Simulation summary

Crystal & Space group & System & Functional & Theoretical lowest direct band-gap energy E$_{dir}$ [eV] \\
\hline
BaSiF$_{6}$(110) slab & Fm$\bar{3}$m & 9.0 Å thin film & HSE12+SOC & 7.276 \\